Calculated properties

According to PET-OMat-S (machine-learned potential), CoCuRu (Imm2) has a cell volume per atom of 12.1 Å^3/atom.
At the PBE+U level, K3SbFe2O6 (C2/m) shows a calculated E_CBM − E_VBM over the mesh k-points only (may exceed the true E_g, taken as 0 if below 0.1 eV) of 1.96 eV.
According to WC, Mo2Nb (P-3m1) ((0001)-plane biaxial strain: +1.2%) (remark: doubtful) has an average Fermi velocity of 7.285 10⁵ m/s.
At the DFT-PBE level, Zn3SSeTe (P3m1) (+0.75% biaxial strain in the (0001) plane) shows a calculated band gap of 0.34 eV.
According to DFT-PBE, V2SrBaS6 (P-6m2) has a net spin moment of 0.15 Bohr magnetons per atom.
According to DFT-PBE, SnTiSr2O6 (P4/mmm) has a compression modulus of 155 GPa.
According to DFT-PBEsol, AlGaN2 (P3m1) ((0001)-plane biaxial strain: +1%) has a reciprocal of the direction-averaged inverse hole effective mass of 0.547 m_e, a strain energy E_s of 2.879 meV atom⁻¹ and a mean in-plane stress (negative in compression) of 4.296 GPa.
At the DFT-PBEsol level, GeSi5N8 (R-3m) (-3% biaxial strain in the (0001) plane) shows a static ε_r of 12.4.